| compound | symmetry | method | shear modulus [GPa] | Young's modulus E [GPa] |
|---|---|---|---|---|
| Bi₂O₂(TeO₃) | Cm, monoclinic | DFT (r2SCAN) | 31 | 78 |
| Cu2Ti2SnO8 | C2/m | r2SCAN+U | 57 | 146 |